First-principles data

- atomic O adsorbed on Si/Ti-terminated C54-TiSi2(131) (axes a < b < c): rev-vdW-DF2 shortest bond from adsorbate O to surface Si 1.70 Å, shortest bond from adsorbate O to surface Ti 2.04 Å